DFT results

MoS6W2 (Cm), biaxially strained by -1.2% in the (001) plane
functional: PBEsol+DMFT
largest paramagnetic-state d-shell local moment at long times: 0.000 Bohr magnetons
maximum instantaneous local moment of a d shell: 1.718 Bohr magnetons